Formula, Symmetry, Method, Calculated band gap [eV]
LiPtZn2, Fm-3m, r²SCAN+rVV10, 0.0